Calculated properties

DFT (r2SCAN) run on Y(OH)S (#62) finished: formation energy = -2.23 eV atom⁻¹
r²SCAN+rVV10 run on MgAl₂Te₄ (#82) finished: volumetric mass density = 4.32 g cm⁻³, energy above the lowest-energy combination of other phases = -18 meV atom⁻¹, E_coh per atom = 3.43 eV atom⁻¹
r²SCAN+rVV10 run on (2 1 0) TiV₂O₄ surface (#227) finished: specific surface energy = 1.95 J/m^2
vdW-DF3-opt2 run on CuAsTe (#62) finished: magnetic moment per atom = 0.00 μB/atom
DFT (r2SCAN) run on Ti₄Zn₂N (#227) finished: lowest principal value of ρe-ph at 300 K from r2SCAN with any correction for spin-orbit interaction = 165.53 micro-ohm cm
DFT (r2SCAN) run on (0001) ScCu₃Al₂ surface (#164) finished: specific surface energy = 1.42 J/m^2
DFT (r2SCAN) run on (1 1 0) L12 VIr₃ surface finished: specific surface energy = 3.30 J/m^2
r²SCAN+rVV10 run on Ca₂P₆O₁₇ (#4) finished: bulk modulus K = 48 GPa
rev-vdW-DF2 run on Ge3Te4 (R-3m) finished: V/N = 27.6 Å³ per atom
r²SCAN+rVV10 run on BeZnGe₂As₄ (#121) finished: MFP below which phonons contribute 50% of κ_lat at 300 K (r²SCAN, BTE) = 262.4 nm, r2SCAN BTE 4ph share of heat-carrying phonon scattering at T = 300 K = 7.8 %, gain in phonon thermal conductivity at 300 K on removing isotope scattering (r2SCAN with a dispersion correction) = 5.4 %
DFT (r2SCAN) run on TiFe14Si (Cmmm), (010) surface finished: specific surface energy = 2.41 J/m^2
DFT (r2SCAN) run on MgNi₄Zn₈ (#139) finished: V/N = 13.4 Å³ per atom